Computed values

CuAlAsCl (space group R3m), +2.4% biaxial strain in the (0001) plane; GGA-PBEsol; volume per atom: 22.0 A^3/atom
Sn2Zn2S3Se (space group P3m1); GW (G0W0@PBE); computed min. direct gap: 1.957 eV
Mg3Zn5S7Se (space group P3m1); PET-OMat-S (machine-learned potential); compression modulus: 61 GPa
SrPbCl4 (space group R-3m), +4.5% uniaxial strain along [11-20], other dimensions held; PET-MAD-S 1.6 (machine-learned potential); total energy per atom referenced to zero strain: 9.788 meV atom⁻¹; uniaxial tensile stress (negative in compression): 2.319 GPa
HfSe2, free-standing 2D crystal; GGA-PBEsol; IP: 5.56 eV
CdSnPSb (space group R3m); RPBE; average DOS within approximately ±0.2 eV of the Fermi level: 0.413 states/eV per atom; ⟨vF⟩: 3.923 10⁵ m/s
CoAgAl2 (space group P4/mmm), on the lattice of CoCuAl2; GGA-PBEsol; lowest ω_opt(Γ) (< 0 if imaginary): 143.9 cm^-1
BaZrPb2O7 (space group Imma); GGA-PBEsol; computed band gap: 0.55 eV